Simulation summary

A neutral silver-on-zinc antisite defect (site 3 of 3) in Ca<sub>2</sub>AgZn<sub>4</sub>Ge<sub>3</sub> (P-4m2) (30-atom simulation cell) was studied in DFT-PBEsol, where its density of electronic states g(E) within roughly 0.4 eV on either side of the Fermi level equals 0.278 states/eV per atom.

The (010) surface of ordered GeSe<sub>0.5</sub>Te<sub>0.5</sub> (Cm) (4.0 Å thick film) was studied in DFT (r2SCAN), where its E<sub>vac</sub> − E<sub>VBM</sub> equals 5.1 eV.

Within vdW-DF-C09, titanium at the cadmium position in rock-salt cadmium sulphide (Fm-3m) (1 out of 27) (remark: doubtful: it includes the strain energy of another functional's geometry) is found to have a substitution energy E<sub>sub</sub> of -1.8 eV.

Aluminum at the tin position (next to 2 Si and 2 Sn) in ordered Sn<sub>0.25</sub>Ge<sub>0.1875</sub>Si<sub>0.5625</sub> (Pm) (1 out of 8) was studied in DFT (LDA) (remark: doubtful: it includes the strain energy of another functional's geometry), where its substitution energy E<sub>sub</sub> equals 0.1 eV.